MoN/GaN(10-10)
functional: DFT-r2SCAN
γ<sub>int</sub>: 1.04 J/m²

VN on Si(110)
functional: DFT-r2SCAN
γ<sub>int</sub>: 0.90 J/m²

TaN/c-BN(001)
functional: DFT-r2SCAN
γ<sub>int</sub>: 1.62 J/m²

Tm/AlGaN<sub>2</sub>(10-10)
functional: DFT-r2SCAN
γ<sub>int</sub>: -3.56 J/m²

Hf2Ga on In2AsP(001)
functional: DFT-r2SCAN
γ<sub>int</sub>: -0.15 J/m²

Ni3Sn4 on BAs(001)
functional: DFT-r2SCAN
γ<sub>int</sub>: 0.74 J/m²

YRh<sub>5</sub>/4H-SiC(000-1)
functional: DFT-r2SCAN
γ<sub>int</sub>: -0.56 J/m²

HfSi<sub>2</sub>/AlGaAs<sub>2</sub>(001)
functional: DFT-r2SCAN
γ<sub>int</sub>: -0.04 J/m²

Ru on Ga2AsSb(110)
functional: DFT-r2SCAN
γ<sub>int</sub>: 0.86 J/m²

CoPt<sub>3</sub>/4H-SiC(0001)
functional: DFT-r2SCAN
γ<sub>int</sub>: -0.54 J/m²

PtSn<sub>4</sub>/AlGaAs<sub>2</sub>(110)
functional: DFT-r2SCAN
γ<sub>int</sub>: 0.67 J/m²

Zn/AlSb(001)
functional: DFT-r2SCAN
γ<sub>int</sub>: 0.58 J/m²

LaPd3 on InAlAs2(110)
functional: DFT-r2SCAN
γ<sub>int</sub>: -0.02 J/m²

NbN/H-terminated diamond(100)
functional: DFT-r2SCAN
γ<sub>int</sub>: 1.67 J/m²

V3Pd on InGaP2(001)
functional: DFT-r2SCAN
γ<sub>int</sub>: -0.13 J/m²

Fe2As on ZnO(0001)
functional: DFT-r2SCAN
γ<sub>int</sub>: 1.23 J/m²

PdSn4 on Si(111)
functional: DFT-r2SCAN
γ<sub>int</sub>: 0.53 J/m²

Ni/CdSe(10-10)
functional: DFT-r2SCAN
γ<sub>int</sub>: 1.19 J/m²

NbN/InGaP<sub>2</sub>(110)
functional: DFT-r2SCAN
γ<sub>int</sub>: 1.37 J/m²

MoN/Si(111)
functional: DFT-r2SCAN
γ<sub>int</sub>: -0.82 J/m²